HSE06 run on NbMoSeTe3 (P3m1), -3% biaxial strain in the (0001) plane finished: net spin moment = 0.14 μ_B/atom
SCAN run on AlGa2P2As (I-4m2, no. 119), at 3 GPa finished: volume per atom = 20.6 Å³/atom